First-principles data

Calculations on a neutral Se-on-Sb antisite defect (SeSb) in beta-KP₂SbSe₆ (40-atom supercell, elemental reference states) with HSE06 yield a formation enthalpy of 1.9 eV. With PBEsol, we obtain for substitutional Ag on the Ca site (AgCa) in cubic perovskite rubidium calcium hydride (sublattice concentration 1/8) a calculated occupied-unoccupied gap of 0.000 eV. With r2SCAN, we obtain for YTlSSe (P6₃mc, hexagonal) a hole effective mass (harmonic mean over directions) of 0.335 m0. With HSE06, we obtain for the (010) surface of BaPb4Se5 (Immm) (12.4 Å film) an average distance from each atom to its closest neighbor of 2.890 Å, a vertical distance between the film's topmost and bottommost nuclei of 9.976 Å and a shortest nearest-neighbor distance of 2.819 Å. With PBEsol, we obtain for W₃RuIr₂ (P4/mmm, tetragonal) a formation energy per atom of -0.2 eV/atom. Calculations on substitutional Ge on the Ga site (GeGa) (site 2 of 4) in CdGa₄P₄S (Cm, monoclinic) (sublattice concentration 1/12) with PBEsol yield a ΔE_sub of 1.5 eV. Calculations on the neutral F self-interstitial (Fᵢ) in lutetium trifluoride (Pm3̄m, cubic) (supercell of 32 atoms) with DD-r²SCANH yield a calculated occupied-unoccupied gap of 8.512 eV, a total spin moment per cell of 1 Bohr magnetons and a highest spin magnetic moment among all atomic sites of 0.500 Bohr magnetons. With PBEsol, we obtain for Ru₂Co (P3̄m1, trigonal) a DOS within ~0.2 eV of E_F of 1.354 states/eV per atom, a ⟨v_F⟩ of 3.942 10⁵ m/s, a spin polarization P close to the Fermi level of -0.18 % and a highest spin magnetic moment among all atomic sites of 0.885 Bohr magnetons. With r²SCAN+rVV10, we obtain for MnSb₄Se₇ (C2/m, monoclinic) (remark: not the ground state) a calculated width of the largest electronic gap close to E_F of 0.467 eV and a calculated occupied-unoccupied gap of 0.467 eV. Calculations on a (1 0 0)-oriented surface of tetragonal Sr₂CoOsO₆ (11.0 Å thin film) with HSE06 (remark: doubtful) yield a total magnetic moment per atom of 0.0 μB/atom. Calculations on a (1 0 0)-oriented surface of ordered Mg₀.₄Cd₀.₆Te (C2, monoclinic) (20.4 Å thin film) with r2SCAN yield an ionization potential (IP) of 5.5 eV. With HSE06, we obtain for ordered Fr₄HgAs₁.₅P₀.₅ (Pm, monoclinic) a calculated electronic band gap of 0.7 eV. Calculations on ordered Cd₀.₅Zn₀.₅PbAs₂ (I4̄, tetragonal) with PET-MAD-S 1.6 (machine-learned potential) yield a formation energy per atom of -0.1 eV/atom. Calculations on the (110) surface of Sc3PdNi2 (P4/mmm) (4.5 Å film) with HSE06 yield a calculated electronic band gap of 0.0 eV. With PBEsol, we obtain for ZrNbMn4 (F-43m) a lattice constant a of 6.837 Å. With HSEsol, we obtain for TiNiPt₂Al₂ (Pm, monoclinic) a calculated electronic band gap of 0.0 eV.